Q: What does PBE0-D3(BJ) on r2SCAN+rVV10 geometries give for one Cl2 molecule in organosilicate glass (SiCOH) with one methyl group to each Si (modelled as Si22C22O33H66) (remark: not checked against measurements; the glass is a bond-switching model; for the intact gas, which may also react with the glass)?
A: The median lowest-site insertion energy E_ins (5 cells, free-gas reference, negative = bound) is -0.33 eV.

Task: estimate the r2SCAN on r2SCAN+rVV10 geometries result for one NH3 molecule in GeSe2 with an amorphous structure (remark: not checked against measurements; a learned potential made the glass; in some cells counted from a lower form of the glass).
Answer: median lowest-site insertion energy E_ins (5 cells, free-gas reference, negative = bound) -0.45 eV